AlInSb₂ (P4̄m2, tetragonal); r2SCAN+rVV10; mass density 5.04 g/cc; ΔE vs. competing phases 8 meV/atom; E_coh per atom 3.21 eV/atom
Ti₂Ge₃Si (Pmma, orthorhombic); r²SCAN; mass density 6.06 g/cc; ΔE vs. competing phases 54 meV/atom; E_coh per atom 4.71 eV/atom; electronic DOS g(EF) 0.24 per eV per atom
beta-Li₃Sb, no spin; r2SCAN+rVV10; mass density 3.41 g/cc; E_coh per atom 2.64 eV/atom [observed: Li3Sb (β, Fm-3m): density = 3.29 g/cm³]
InLa₂O₂ (I4/mmm, tetragonal); r²SCAN; mass density 5.93 g/cc; ΔE vs. competing phases 20 meV/atom; E_coh per atom 5.85 eV/atom
MgCdGe2As4 (I-4); r²SCAN; mass density 4.84 g/cc; ΔE vs. competing phases 3 meV/atom; E_coh per atom 3.01 eV/atom
LaBi7Zn16V8O48 (P1); r²SCAN; mass density 6.10 g/cc; ΔE vs. competing phases 15 meV/atom; E_coh per atom 4.71 eV/atom
SmInO3 (Pnma); r²SCAN; mass density 7.77 g/cc; ΔE vs. competing phases 15 meV/atom
Ga₈Mg₃K (P3m1, trigonal); r²SCAN; mass density 4.68 g/cc; ΔE vs. competing phases 159 meV/atom; E_coh per atom 2.42 eV/atom; electronic DOS g(EF) 0.35 per eV per atom
Rh₄₈W₂₃P (Pm, monoclinic), no spin; r²SCAN; mass density 14.89 g/cc; E_coh per atom 6.47 eV/atom; electronic DOS g(EF) 0.423 per eV per atom
Co₂Fe₇ (P3̄m1, trigonal); r²SCAN; mass density 8.19 g/cc; ΔE vs. competing phases 11 meV/atom; E_coh per atom 4.79 eV/atom; electronic DOS g(EF) 0.33 per eV per atom
Zn₁₆AgSc₂ (R3m, rhombohedral); r²SCAN; mass density 7.21 g/cc; ΔE vs. competing phases 2 meV/atom; E_coh per atom 2.01 eV/atom; electronic DOS g(EF) 0.29 per eV per atom
Magnéli phase V₇O₁₃; r²SCAN; mass density 4.72 g/cc; ΔE vs. competing phases 1 meV/atom; E_coh per atom 6.14 eV/atom; electronic DOS g(EF) 0.26 per eV per atom
LaPtSn2 (Immm); r2SCAN+rVV10; mass density 9.64 g/cc; ΔE vs. competing phases -6 meV/atom; E_coh per atom 5.29 eV/atom; electronic DOS g(EF) 0.37 per eV per atom
Sn₂P₂Se₆ (P2₁/c, monoclinic); r2SCAN+rVV10; mass density 4.97 g/cc; ΔE vs. competing phases 12 meV/atom; E_coh per atom 3.32 eV/atom [observed: density = 5.056 g/cm³ (single crystal, calculated from X-ray cell)]
V₂₄Al₇GaO₇₂ (P1̄, triclinic); r²SCAN; mass density 2.88 g/cc; ΔE vs. competing phases 7 meV/atom; E_coh per atom 5.93 eV/atom
Mo₈Zr₇HfO₃₂ (I4̄2m, tetragonal); r2SCAN+U; mass density 6.90 g/cc; ΔE vs. competing phases 47 meV/atom